Cd(OH)Cl·H2O (Cm, No. 8)
functional: r2SCAN+rVV10
theoretical smallest direct band-gap energy Eg,dir: 3.49 eV

B6BaNi12 (R-3m, No. 166)
functional: PBEsol+DMFT at 600 K with a fixed double counting, paramagnetic
band gap of the paramagnetic state from DMFT: 0.0 eV
ratio of the DMFT effective mass to the band mass: 1.3
γ_DMFT per f.u.: 27.4 mJ/(mol K²)
largest single-axis instantaneous local moment from dynamical mean-field theory: 1.04 Bohr magnetons
largest PM-state long-lived site magnetic moment along one axis calculated with DMFT: 0.1 Bohr magnetons